First-principles data

oxygen interstitial near the heterointerface of an amorphous Al2O3 film on amorphous InGaZnO4, 5.0 Å into the amorphous Al2O3 from interface 2, bonded to 2 Al + 1 O at charge 0, bonded to 3 Al at charge -2 by HISS (remark: one site in one model; a metastable level in HSE06; not converged with the cell's size; the same calculation in HSE06 missed its lab check) → thermodynamic charge-state transition energy (0/-1) measured from the valence band top of amorphous InGaZnO4 3.09 eV, thermodynamic charge-state transition energy (-1/-2) measured from the valence band top of amorphous InGaZnO4 2.31 eV
amorphous SiO2 surface bearing 4.1 OH groups per nm², reaction O-H* + AlMe2(OiPr) → O-AlMe2* + iPrOH (AlMe2(OiPr) = isopropoxodimethylaluminium), 1.45 nm² cell by ωB97M-V//r²SCAN+rVV10 (remark: not checked against measurements; one patch of a glass that a learned potential made; the slab has a lower form) → E(adsorbed products) − E(separated reactants) -2.01 eV, reaction energy from the separated reactants to the separated products -1.14 eV, gaseous product desorption energy 0.87 eV